Calculated properties

N-decorated O vacancy near the interface of amorphous SiO$_{2}$ on amorphous InGaZnO$_{4}$, 2.2 Å deep in a-InGaZnO$_{4}$, measured from interface 1
functional: r2SCAN
remark: one site in one model; the glass itself may hold the carrier; the passivant doesn't stay bonded at the defect; includes a wider rearrangement of the stack; an unsure charge correction; the same calculation in HSE06 missed its lab check
thermodynamic transition level ε(+5/+2) relative to the valence band maximum of amorphous InGaZnO$_{4}$: 0.78 eV

H$_{2}$O$_{2}$(ads) on bare β-phase Si$_{3}$N$_{4}$(0001), associative (non-dissociative) adsorption at 0.67 nm⁻²
functional: r2SCAN+rVV10
remark: the surface is metastable, as it has a lower form; at best metastable, as a reacted form is lower in r2SCAN+rVV10
slab deformation energy: 0.28 eV
adsorbate deformation energy: 0.24 eV
adsorbate-surface interaction energy relative to the deformed fragments: -2.57 eV
ΔE$_{c}$,nl on adsorption (nonlocal dispersion term): -0.17 eV
ΔZPE_ads: 0.06 eV
highest normal-mode wavenumber of the adsorbate in the harmonic approximation: 3624 1/cm

Si(NH$_{2}$)$_{3}$(OCH$_{3}$) + NH$_{3}$ → Si(NH$_{2}$)$_{4}$ + CH$_{3}$OH (gas-phase protonolysis)
functional: ωB97M-V//ωB97X-D3(BJ)
heat of reaction ΔH at 298 K: 48.1 kJ mol⁻¹
reaction Gibbs energy Δ$_{r}$G at 100 °C and 1 bar: 51.6 kJ mol⁻¹
reaction Gibbs energy Δ$_{r}$G at 200 °C and 1 bar: 51.9 kJ mol⁻¹
reaction Gibbs energy Δ$_{r}$G at 300 °C and 1 bar: 52.0 kJ mol⁻¹
reaction Gibbs energy Δ$_{r}$G at 400 °C and 1 bar: 52.0 kJ mol⁻¹

single C atom inserted into amorphous Ti$_{47}$N$_{33}$O$_{20}$, one cell, migration-limiting saddle on the easiest endless route, neighbours N 1.38 Å, Ti 1.97 Å, Ti 1.98 Å, Ti 2.02 Å, zero-point energy not included
functional: PBEsol on rescaled r2SCAN geometries
remark: not checked against measurements; an unconverged hop may be higher; for H in metallic glasses such barriers are mostly above the measured ones; a learned potential made the glass
activation energy of permeability per atom relative to diamond: 3.45 eV

diamond cubic Si, Sb$_\text{Si}$-Au$_\text{Si}$, charge -1, spin 1/2, about Cs symmetry, nucleus: Si with 4 Si at 2.34 to 2.36 Å, 5.82 Å from the atom with the most spin, mean of 2 alike
functional: r2SCAN on HSE06 geometries
remark: the isotropic part lacks core polarization
isotropic ²⁹Si hyperfine parameter A$_{iso}$: -12.2 MHz
A$_{dip}$(²⁹Si) (A∥ = A$_{iso}$ + 2A_dip): -2.03 MHz

HfSiO4 [I41/amd], B on Si's site next to a vacancy of O, charge 0, spin 1/2, about Cs symmetry, nucleus: Hf with 7 O at 2.10 to 2.29 Å, 3.61 Å from the atom with the most spin
functional: r2SCAN on HSE06 geometries
remark: hardly checked against measurements for such a metal; the orbital term is left out, and may be large; the isotropic part lacks core polarization
isotropic hyperfine coupling constant of ¹⁷⁷Hf: 68.0 MHz
¹⁷⁷Hf anisotropic hyperfine parameter b (A∥ = a + 2b): 8.20 MHz

two-HF pathway for Si–N cleavage of the silicon nitride model cluster Si(OH)F$_{2}$-NHSiH$_{3}$ in water, microsolvated by 3 additional H2O, c(preassociated etchant) = 1 mol/L, associative path
functional: ωB97M-V/SMD//B3LYP-D4
remark: this method missed its lab check; no saddle was found, so a constrained structure stands in for it
third-step (Si–N bond scission) transition-state electronic energy relative to the reactants at infinite separation: -57.9 kJ mol⁻¹

rhombohedral perovskite AlLaO$_{3}$, V$_\text{O}$-mediated F$_\text{O}$ diffusion, path: the lowest for long-range travel, charge +1
functional: PBEsol
remark: rough, as the host's stress is far from linear; a rival form or path lies close; the pair may not be bound; an unconfirmed saddle; not checked against measurements
migration volume (positive if pressure raises the barrier): 6.4 Å3
strain derivative of the migration barrier for biaxial strain in the (001) plane (tensile positive): -31 meV/%
minimum strain derivative of the migration barrier over orientations, uniaxial stress along [100] (tensile strain positive): -71 meV/%
maximum strain derivative of the migration barrier over orientations, uniaxial stress along [100] (tensile strain positive): 60 meV/%

an intermediate of the gas-phase ligand exchange TiF4 + TiCl4 → TiClF3 + TiCl3F, singlet, with both the old and the new bonds
functional: PBE0-D3(BJ)//ωB97X-D3(BJ)
remark: not checked against measurements
H$_{rel}$ (298 K, separated reactants as zero): -3.7 kJ mol⁻¹

clean Co(0001), band of the symmetric Co-Cl stretch of Cl bonded to three Co (mixed with the motion of the slab's own bonds; one mode per cell) at the reacting site after the step HfCl4 → HfCl3* + Cl*, 0.8 nm² surface cell
functional: r2SCAN+rVV10
remark: not checked against measurements; the product may have lower forms
IR intensity per cell with the field normal to the surface: 1.0 km/mol

Mo [Im-3m], Cu-Cu pair (Cu on Mo's site), 108-site supercell, 2.66 Å apart, on lattice sites 2.73 Å apart, sharing no host neighbours
functional: RPBE on rescaled r2SCAN geometries
remark: the same calculation in r2SCAN missed its lab check on indium's pairs in Cu and Ag
E$_{bind}$ (> 0 attractive, < 0 repulsive): 0.191 eV

strontium-doped ZrO$_{2}$ in the polar Pca2_1 phase, Sr on 6.25% of cation sites with compensating V_O on 3.12% of O sites, (001) thin film, in-plane biaxial strain 0%, one Zr$_{30}$Sr$_{2}$O$_{62}$ quasirandom supercell, homogeneous ferroelectric switching along the Pbcm path in which O²⁻ penetrates the cation planes
functional: r2SCAN
remark: not checked against measurements
ΔE$_{sw}$ (switching barrier): 129.7 meV per formula unit
ΔE between final and initial polarization states, E$_{final}$ − E$_{initial}$, with dopants kept on their original sites: 0.1 meV per formula unit
spontaneous polarization P$_{s}$ (half the switched charge along c): 63.5 μC/cm²

non-crystalline SiBCN with 8 atom % H (represented by Si$_{28}$B$_{24}$N$_{54}$C$_{8}$H$_{10}$), reaction Si-C + CH3OH → Si-OCH3 + H-C of one molecule with one Si-C bond, site selected as typical, Si–C distance 1.81 Å, first shell of 2 N and 2 C for the attacked Si, 2 B and 2 Si for the leaving C, Si–C–neighbor angles 81°, 104°, 132°
functional: rev-vdW-DF2 on r2SCAN+rVV10 geometries
remark: the same calculation in r2SCAN+rVV10 missed its lab check on reaction energies; the glass is a bond-switching model; other bonds change too; this glass's gap and easiest reactions may be those of defects; the attacked bond doesn't fully break
ΔE$_{rxn}$ (vs. free molecule + empty glass, negative = favourable): 1.96 eV

S vacancy with added Cl near the interface of amorphous SiO$_{2}$ on monolayer MoS$_{2}$, defect depth 1.5 Å from interface 1, host monolayer MoS$_{2}$
functional: HSE06+D3(BJ)
remark: one site in one model; this method missed its lab check
thermodynamic charge transition level ε(+1/0) relative to the valence band maximum of monolayer MoS$_{2}$: 1.40 eV
thermodynamic charge transition level ε(0/-1) relative to the valence band maximum of monolayer MoS$_{2}$: 2.05 eV

amorphous In-Zn oxide (In:Zn = 1:2), In atom (bonded to 5 O at 2.07 to 2.35 Å), defect-free, quenched sample 4
functional: HSE06 on r2SCAN geometries
remark: such values missed their lab check, which had only other elements; a learned potential made the glass
¹¹⁵In C_Q: 239 MHz

single In adatom on the Ag(111) surface
functional: r2SCAN+rVV10
remark: this method missed its lab check on barriers
lowest hopping diffusion barrier: 0.035 eV